Computed values

formula  case  theory  remark  result
hydroxylated (0001) surface of α-Al2O3 with a bridging OH density of 15.3 nm⁻²  reaction O-SiMe3* + NH3 → O-H* + SiMe3(NH2) (inhibitor's displacement; following O-H* + SiMe3(NMe2) → O-SiMe3* + HNMe2; the grafted Si is bonded to one O of the surface), lateral cell area of 1.37 nm²  r2SCAN+rVV10  -  R(H-O) in the transition-state geometry, new bond 2.45 Å; R(Si-N) in the transition-state geometry, new bond 1.88 Å; d(Si–O) at the TS (bond cleaved) 2.34 Å; d(H–N) at the TS (bond cleaved) 1.04 Å; νi(TS), lower bound 159 cm⁻¹
amorphous HfO2 surface with an OH density of 6.7 nm⁻²  dimethylbis(methylcyclopentadienyl)hafnium adsorbed on a full inhibitor layer of acetic acid (bound by AcOH + OH* → C2H3O2* + H2O; 6.7 per nm²), A = 1.19 nm², P = 10 Pa  transition-state theory on optB88-vdW//r2SCAN+rVV10  not checked against measurements; one patch of a glass that a learned potential made; with estimated vibrations  log10(θ) at adsorption-desorption equilibrium for the intact molecule, 250 °C, reactions ignored -4.9
polar orthorhombic (Pca21) ZrO2 with uncompensated vacancies on 1.56% of the O sites  stress-free, Zr32O63 cell, uniform polarization reversal through the tetragonal structure  HSE06 on r2SCAN+rVV10 geometries  not checked against measurements  ΔEsw (switching barrier) 39.5 meV per formula unit
amorphous SiO2 with 4.1 OH per nm²  MoO2Cl2 adsorbed on a full inhibitor layer of hexamethyldisilazane (bound by SiMe3(NHSiMe3) + H* → SiC3H9* + SiC3H11N; 2.8 per nm²), 1.45 nm² cell, gas at 10 Pa  transition-state theory on rev-vdW-DF2//r2SCAN+rVV10  not checked against measurements; one patch of a glass that a learned potential made; the slab has a lower form; with estimated vibrations  log10(θ) at adsorption-desorption equilibrium for the intact molecule, 400 °C, reactions ignored -10.9
anatase (titanium dioxide)  yttrium-on-titanium substitution (YTi), charge +1, spin 1, about D2d symmetry, nucleus: O with 2 Ti at 2.13 to 2.14 Å and 1 Y at 2.33 Å, with the most spin, mean of 2 alike  DD-PBE0 on HSE06 geometries  a lower, rearranged state exists  Fermi contact hyperfine coupling a_iso of ¹⁷O -20.6 MHz; axial component of the ¹⁷O hyperfine tensor, (A∥ − A_iso)/2 -63.2 MHz; eQV_zz/h at the ¹⁷O nucleus -14.1 MHz; N↑ − N↓ in the atom's Voronoi cell 0.863 electrons
formation of the WSCl⁺/Cl⁻ ion pair in electron collisions with free WSCl2 molecules  -  CCSD(T)//ωB97X-D3(BJ)  not checked against measurements; a ground state's spin is unsure  thermochemical threshold at 0 K 9.21 eV
monoclinic zirconia  interstitial carbon atom (C_i), charge +4, C1 symmetry, local vibrational mode: the 4th highest of 4  r2SCAN  the structure may be metastable in r2SCAN; may lie within the host's longitudinal optical band  fraction of the mode's kinetic energy localized on the defect's C atom 0.70; fraction of the mode's kinetic energy on an O atom 1.28 Å from the defect's C (larger fraction of 2 such atoms) 0.09; mode kinetic energy fraction on O at 1.29 Å from the defect's C 0.09; fraction of the mode's kinetic energy on an O atom 1.28 Å from the defect's C (smaller fraction of 2 such atoms) 0.08
p(2×2)-O/Ir(111) (0.25 ML, fcc hollow)  surface Ir atom (bonded to 9 Ir, and to O of the adsorbate; 1.2 Å below the adsorbate-free surface's top heavy atom) beside intact adsorbed H2O2, surface concentration Γ = 0.98 nm⁻²  r2SCAN ΔSCF on r2SCAN+rVV10 geometries  at best metastable, as a reacted form is lower  Ir 4f7/2 BE (vs. EF, one-point calibration to experiment) 60.47 eV; XPS chemical shift of Ir 4f7/2 from the substrate component -0.34 eV; initial-state part of BE(Ir 4f7/2) − BE(substrate Ir 4f7/2) -0.36 eV; screening component of the substrate-referenced iridium 4f7/2 binding-energy shift 0.02 eV
aqueous cleavage of the Si-H bond of SiH(SiH3)2-H (a cluster model of silicon) by HF with HCl  reactants plus 3 explicit H2O, preformed etchant complex conc. 1 M, direct non-adduct route  DLPNO-CCSD(T)/CBS//B3LYP-D4 plus ωB97M-V/SMD solvation  this method missed its lab check  Gibbs free energy barrier at 25 °C (largest rise from the reactants or any preceding minimum) 106.3 kJ mol⁻¹; lg(k/s⁻¹) per bond from Eyring theory at 25 °C and c(preassociated etchant) = 1 mol/L -5.8
clean, 2×1-reconstructed (001) face of silicon  band of the rock of BH2 bonded to two Ge (one mode per cell) at the reacting site after the step BH3(g) → BH2* + H* (at the two atoms of one dimer (bare Ge and bare Ge)), A_cell = 2.4 nm²  r2SCAN+rVV10  not checked against measurements; this method's intensities are noisy on Si and Ge, and weak ones by twofold or more; the product may have lower forms  IR band intensity per simulation cell (electric field along the surface normal) 0.1 km/mol
amorphous In-Zn-O with In:Zn = 1:1  H atom (neighbours In at 1.81 Å (which has 4 O); nearest O at 2.62 and 2.73 Å) at interstitial H (charge -1; as H on metal; nearest metals In at 1.8 Å, Zn at 2.3 Å, Zn at 2.6 Å, Zn at 2.7 Å and In at 3.2 Å)  HSE06 on r2SCAN geometries  such values missed their lab check, which had only other elements; a learned potential made the glass; usually not the lowest form at this charge  ²H quadrupole coupling constant C_Q 0.046 MHz; EFG asymmetry parameter η 0.13
interstitial C at the asymmetric 61.9° grain boundary (1 -5 5)/(-7 -1 1) (Σ17) in fluorite CoSi2  site ranked 3 of 107 from the most stable by a learned potential, 0.99 solute atoms per nm²  LAK + Landauer transport  the same calculation in r2SCAN missed its lab check on pure metals' clean boundaries; may depend on the cell's size; may not be converged  solute contribution to the specific grain boundary resistance 0.19 fΩ m²; specific resistance 3.28 fΩ m²; ⟨R⟩ for electrons impinging from the (1 -5 5) grain 72.3 %; ⟨R⟩ for electrons impinging from the (-7 -1 1) grain 71.9 %; area-normalized Landauer conductance 0.2201 ×10¹⁵ S/m²
a-In–Ga–Zn–O with cation ratio In:Ga:Zn = 2:1:3  O atom (bonded to 2 In and 1 Ga; 3.91 Å from the defect) at interstitial H (charge -1; as H on metal; nearest metals Zn at 1.7 Å, In at 2.0 Å, Zn at 3.0 Å, In at 3.0 Å and Zn at 3.5 Å)  r2SCAN  not checked against measurements; a learned potential made the glass; usually not the lowest form at this charge; without the cell's charged background, about 0.2 eV higher per unit of positive charge; with the core hole its sign may differ  O 1s binding energy shift without final-state effects, relative to the O average in the defect-free film -0.25 eV; O 1s BE shift (initial state only, same atom, defective minus pristine) 0.03 eV
amorphous InGaZnO4  In atom (neighbours O at 2.01, 2.03, 2.12 and 2.12 Å; nearest metal In at 3.02 Å; 2.21 Å from the defect) at an O vacancy (charge +1; the missing O was bonded to 2 In and 1 Ga; nearest metals In at 2.1 Å, In at 2.2 Å, Ga at 3.0 Å, In at 3.2 Å and Ga at 3.5 Å)  HSE06 on r2SCAN geometries  a learned potential made the glass; it may ionize in a larger cell; this form is never the stable one in HSE06  s contribution to the local spin moment in the PAW sphere 0.017 electrons; on-site p spin magnetisation within the PAW radius 0.010 electrons; d contribution to the atomic spin moment inside the PAW sphere 0.007 electrons
gas-phase dissociative ionization e⁻ + dmap → (CH3)2NCH2CHCH3⁺ (rearranged) + O + 2 e⁻  parent molecule: 1-dimethylamino-2-propoxyl radical  B2GP-PLYP-D3(BJ)//ωB97X-D3(BJ)  not checked against measurements  thermochemical threshold at 0 K 8.58 eV
interstitial H near the interfaces of the Si(001)/SiO2/HfO2 stack  0.2 Å into the Si from interface 1, the upper (001) face of Si against SiO2, bonded to 2 Si at charge +1, bonded to 1 Si at charge -1  HSE06  one site in one model; this method missed its lab check  defect level (+1/0) above EV of silicon 0.71 eV; depth of the (+1/0) transition level below the Si conduction band edge 0.41 eV; (+1/0) charge transition level above the VBM of amorphous SiO2 4.67 eV; trap depth below the conduction band of amorphous SiO2, +1/0 transition 2.81 eV; (+1/0) charge transition level above the VBM of amorphous HfO2 3.91 eV; trap depth below the conduction band of amorphous HfO2, +1/0 transition 1.65 eV
substitutional W on the Mo site next to Se vacancy in freestanding 2H-MoSe2 monolayer  -  r2SCAN+rVV10 + SOC  such values missed their lab check  acceptor ionization energy (0/−) 1.25 eV; (0/−) defect level below the bottom of the conduction band 0.21 eV; CTL (0/-1) w.r.t. vacuum -4.23 eV
AsH3/MgO(100), clean surface  non-dissociative adsorption, θ = 0.71 nm⁻²  r2SCAN+rVV10  not checked against measurements  adsorption energy (negative if bound) -0.32 eV
gas-phase silylation Ti(N(CH3)2)2Cl2 + SiH4 → Ti(N(CH3)2)2(SiH3)Cl + HCl  -  PW6B95-D3(BJ)//ωB97X-D3(BJ)  not checked against measurements  ΔH‡ (298 K, singlet path, vs. separated reactants) 182.2 kJ mol⁻¹
titanium-doped ZrO2 in the polar Pca2_1 phase, Ti on 6.25% of cation sites  (111) epitaxial film, +2% biaxial strain, alloy modeled by one Zr30Ti2O64 SQS, polarization reversal of 32 formula units along the lowest path found without constraints  r2SCAN+rVV10  -  saddle-point volume per cation site 34.22 Å3; calculated band gap (at the transition state) 3.7 eV
the reaction RuO(cymene)* → RuO* + cymene* on Ru(10-15)  cymene: p-cymene  rev-vdW-DF2  this method puts whole depositions too far uphill; a bond is so stretched that an adsorbate may be little more than its pieces  reaction energy relative to isolated adsorbed species, without coadsorbate interactions -0.39 eV
aqueous [Cu(CH2N5)(H2O)]  linear, singlet, ligand bound by 1 ring N; ligand, in any protonation state: 5-aminotetrazolate  ωB97M-V/SMD//B3LYP-D4 with no outer waters  -  E_HOMO -8.727 eV; LUMO eigenvalue (state may have diffuse character) 0.594 eV; solvation energy ΔE_solv in implicit solvent -152.6 kJ mol⁻¹; total dipole moment 17.61 D
substitutional Cr on the Mo site next to Te vacancy in freestanding 2H-MoTe2 monolayer  -  dielectric-dependent range-separated hybrid r2SCAN  the defect holds the carrier little better than the perfect sheet does; such values missed their lab check  (−/2−) defect level above the top of the valence band 1.70 eV; (−/2−) defect level below the bottom of the conduction band 0.21 eV; CTL (-1/-2) w.r.t. vacuum -3.70 eV
Mo(HF)(NH)* → Mo(NH)* + HF* on the Mo/N-terminated β-Mo2N(001) surface  -  optB88-vdW//rev-vdW-DF2  the same calculation in rev-vdW-DF2 missed its lab check  intrinsic activation energy of the surface step, from the adsorbed reactant 0.35 eV